{"formula": "amorphous SiO2 with 4.1 OH per nm²", "case": "reaction [C2H3O2]* + Hf(OiPr)4 → OiPr* + [C2H3O2]Hf(OiPr)3 (Hf(OiPr)4 = tetraisopropoxohafnium) at a full inhibitor layer of acetic acid (bound by AcOH + OH* → C2H3O2* + H2O; 3.4 per nm²), 1.45 nm² cell, gas at 10 Pa", "xc": "transition-state theory on HSE06-D3(BJ)//r2SCAN+rVV10", "remark": "not checked against measurements; an unconfirmed saddle; one patch of a glass that a learned potential made; the slab has a lower form; with estimated vibrations", "log10 of the rate constant from the adsorbed state in s⁻¹ at 250 °C": 4.6}
{"formula": "the gas-phase dissociation (SiMe2O)3 → C6H17O3Si3 (SMILES [CH2][Si]1(C)O[Si](C)(C)O[Si](C)(C)O1) + H", "case": "parent molecule: hexamethylcyclotrisiloxane", "xc": "ωB97M-V//ωB97X-D3(BJ)", "remark": "not checked against measurements", "bond dissociation energy D_0 [eV]": 4.35}
{"formula": "cyclo[C(CHCH2)CCHCHCH]* + O* → cyclo[C(CHCH2)CCCHCH]* + OH* on Ru(10-15)", "xc": "harmonic transition-state theory on RPBE//rev-vdW-DF2", "remark": "the barrier may be too low, as DFT didn't follow the whole path", "lg(kf/s⁻¹) at 200 °C, site-normalised, unit coverages": -5.5, "lg(kf/s⁻¹) at 300 °C, site-normalised, unit coverages": -2.3, "lg(kf/s⁻¹) at 400 °C, site-normalised, unit coverages": 0.0, "log10 of the site-normalized backward rate constant in s⁻¹ at unit coverages, 300 °C": -1.6}
{"formula": "polar orthorhombic Hf0.5Zr0.5O2(111) thin film (space group Pca2_1) with iridium (111) top and bottom electrodes shorted together", "case": "idealized single-domain stack with sharp interfaces, ordered alloy film of 8 cation planes, its in-plane lattice imposed on cubic close-packed Ir, polarization taken as the change from cubic fluorite", "xc": "r2SCAN+rVV10", "remark": "the same calculation in HSE06 missed its lab check", "Φn (P pointing away from the interface) [eV]": 2.16, "Schottky barrier for electrons ΦBn (P toward the contact) [eV]": 2.30, "hole barrier height for polarization directed away from the interface [eV]": 2.42, "hole SBH at the interface on the head side of the polarization vector [eV]": 2.28}
{"formula": "HfN", "sg": "Fm-3m", "case": "H trapped at a vacancy of Hf", "xc": "r2SCAN+rVV10 on rescaled r2SCAN geometries", "remark": "not checked against measurements", "log10 of the vacancy concentration per host atom required to trap 50% of the H at 100 °C": -4.3, "log10 of the vacancy concentration per host atom required to trap 50% of the H at 400 °C": -2.9, "log10 of the vacancy concentration per host atom required to trap 50% of the H at 800 °C": -2.2}
{"formula": "single gas-phase pair of neutral Tc and Ta atoms", "case": "lowest-lying electronic state obtained", "xc": "scalar-relativistic r2SCAN", "energy of the next electron configuration found above the lowest at 0.9 Å separation [eV]": 0.37, "energy of the next electron configuration found above the lowest at 1 Å separation [eV]": 0.47, "energy of the next electron configuration found above the lowest at 1.1 Å separation [eV]": 0.48, "energy of the next electron configuration found above the lowest at 1.2 Å separation [eV]": 0.48, "energy of the next electron configuration found above the lowest at 1.3 Å separation [eV]": 0.52, "energy of the next electron configuration found above the lowest at 1.4 Å separation [eV]": 0.62}
{"formula": "wurtzite GaN", "sg": "P63mc", "case": "vacancy of Ga, charge -2, spin 1/2, about Cs symmetry, nucleus: Ga with 4 N at 1.85 to 1.98 Å, 3.86 Å from the atom with the most spin, mean of 2 alike", "xc": "r2SCAN on HSE06 geometries", "remark": "the isotropic part lacks core polarization; in a test radical the isotropic part was over 25% off the all-electron value", "isotropic hyperfine parameter a(⁶⁹Ga) [MHz]": -8.27, "⁶⁹Ga anisotropic hyperfine parameter b (A∥ = a + 2b) [MHz]": 0.28}
{"formula": "nitrogen substituted on the oxygen site at the 180° domain wall on (100) in ferroelectric Pca2_1 ZrO2", "case": "with the tetragonal pattern reversed and the polar layers in register, charge -1, defect at (0.25, 0.25, 0.25) of the non-polar parent's cell, 4-fold O site, one defect per 51 Å² of wall, wall moving with oxygen crossing the cation plane", "xc": "r2SCAN on r2SCAN+rVV10 geometries", "remark": "not checked against measurements", "domain-wall motion barrier without the defect, for the same wall area [eV]": 0.071}
{"formula": "a-TiO2 with a surface OH coverage of 4.1 per nm²", "case": "reaction O-H* + HfI4 → O-HfI3* + HI, 1.46 nm² slab cell, gas phase at 10 Pa", "xc": "transition-state theory on rev-vdW-DF2//r2SCAN+rVV10", "remark": "this method missed its lab check on sticking probabilities; one patch of a glass that a learned potential made", "log10 of the site-normalised net rate (s⁻¹) at 150 °C, parallel reactions not considered": 4.0, "log10 of the site-normalised net rate (s⁻¹) at 250 °C, parallel reactions not considered": 3.9, "log10 of the site-normalised net rate (s⁻¹) at 350 °C, parallel reactions not considered": 3.9, "log10 of the site-normalised net rate (s⁻¹) at 450 °C, parallel reactions not considered": 3.9}
{"formula": "Si adatom on the Si/Ti-terminated (001) surface of C49 TiSi2", "case": "ideal, unreconstructed surface", "xc": "RPBE + transition-state theory with r2SCAN vibrations", "remark": "the same calculation in r2SCAN missed its lab check on pure metals' adatoms; this ideal face wouldn't be stable in equilibrium", "log₁₀(D⊥ / cm² s⁻¹) of the defect at 300 °C, perpendicular to [100]": -14.0}
{"formula": "Se/h-BN (one atom on a free-standing monolayer with a single B vacancy)", "case": "atom at the site where it lands", "xc": "RPBE-D3(0) on r2SCAN+rVV10 geometries", "total spin magnetic moment [Bohr magnetons]": 1}
{"formula": "subsurface interstitial F under the Al/Rh-terminated RhAl(110) surface", "case": "1.3 F atoms/nm², most stable site 2.15 to 4.3 Å deep", "xc": "rev-vdW-DF2", "remark": "this method missed its lab check on pure metals; reference state: has an imaginary mode, so a lower structure may lie near", "E − E(F on surface) [eV]": 4.52}